Calculated properties

AuCsBr2Cl (space group Cm, No. 8) (at 1.5 GPa) was studied in PBEsol, where its unit-cell edge length a equals 10.47 angstrom, its length of lattice vector b equals 10.56 angstrom, its c-axis length equals 7.501 angstrom, its density equals 5.870 g/cc, its nearest-neighbor distance averaged over all atoms equals 2.679 angstrom and its minimum first-shell coordination distance d_min of Cl equals 2.342 angstrom.